DFT results

Gd3InO6 [R-3, #148]
functional: HSE06
calculated minimum direct band gap: 5.21 eV
calculated band gap including spin-orbit coupling: 4.97 eV

CaZrN2 [R-3m, #166]
functional: HSE06
calculated minimum direct band gap: 2.13 eV
calculated band gap including spin-orbit coupling: 1.38 eV

Mg2FeO4 [Cmmm]
functional: r2SCAN+U
calculated minimum direct band gap: 1.83 eV

wurtz-stannite Cu2MgSiSe4
functional: HSE06
calculated minimum direct band gap: 2.11 eV